Al (Fm-3m), O-O pair (interstitial O), 108-site supercell, 3.35 Å apart, sharing no host neighbours, each O beside 4 Al / PBEsol on rescaled r2SCAN geometries (remark: not checked against measurements; may not be converged with the k-mesh) / binding energy Eb (positive values indicate an attractive interaction): 0.028 eV
Mo (Im-3m), Cl-N pair (Cl on Mo's site and interstitial N), 108-site supercell, 2.78 Å apart, sharing no host neighbours, N beside 5 Mo / DFT (r2SCAN) (remark: not checked against measurements; the interaction reaches far, so further shells and periodic images may matter) / binding energy Eb (positive values indicate an attractive interaction): 0.877 eV
one niobium atom on free-standing monolayer 1H-MoSe₂ with oxygen in place of one selenium of the upper face / RPBE on r2SCAN+rVV10 geometries (remark: the same calculation in r2SCAN+rVV10 missed its lab check; at its deepest site the atom has taken the place of one Mo, which it pushed off; a lower state that displaces an atom of the sheet isn't counted) / E_bind at the most favourable binding site, free-atom reference, positive when bound: 3.19 eV / energy at the most stable site relative to an adatom on the pristine sheet: -1.49 eV
Ru (P6₃/mmc, no. 194), defect pair formed by two off-centre F-on-Ru substitutionals, 96-atom supercell, F–F distance 2.60 Å, site separation 4.27 Å, 3 common host neighbours, both F coordinated by 3 Ru / DFT (r2SCAN) (remark: this method missed its lab check on indium's pairs in Cu and Ag; may include binding to the vacancy beside F) / binding energy Eb (positive values indicate an attractive interaction): 0.202 eV
one N atom on free-standing graphene with a six-atom hole (one ring) whose 6 rim atoms are replaced by O / r2SCAN+rVV10 (remark: barely checked against measurements) / E_ads at the preferred site (vs. isolated atom, > 0 if bound): 3.00 eV
NiSi (Pnma, no. 62), substitutional-interstitial As-H pair (As on the Si site), MnP prototype, 96-site supercell, pair distance 2.20 Å, 3 common host neighbours, H coordinated by 3 Ni and 1 Si / PBEsol on rescaled r2SCAN geometries (remark: not checked against measurements) / binding energy Eb (positive values indicate an attractive interaction): -0.211 eV
Rh (Fm-3m, no. 225), pair of carbon and oxygen interstitials, 108-site supercell, pair separation 3.33 Å, 1 common host neighbor, C coordinated by 6 Rh and O by 4 Rh / PBEsol on rescaled r2SCAN geometries (remark: not checked against measurements; may not be converged with the cell's size) / binding energy Eb (positive values indicate an attractive interaction): -0.174 eV
Cu (Fm-3m, no. 225), pair of substitutional Mn and Cl atoms on the Cu sublattice, 108-site supercell, pair separation 2.45 Å, lattice-site separation 2.53 Å, 4 common host neighbors / RPBE on rescaled r2SCAN geometries (remark: the same calculation in r2SCAN missed its lab check on indium's pairs in Cu and Ag) / binding energy Eb (positive values indicate an attractive interaction): 0.069 eV